r2SCAN+U gives LiLa2FeO6 [R-3] a phonon cut-off frequency ν_max of 688 cm^-1, a DOS-weighted average phonon frequency ω_av of 335 cm^-1, a Debye characteristic temperature from the first moment of the phonon spectrum of 643 K, a width of the widest forbidden frequency range between phonon bands of 22 cm^-1, a zero-point energy of 62.4 meV per atom and a constant-volume specific heat capacity at 298 K of 0.448 kJ/(kg K).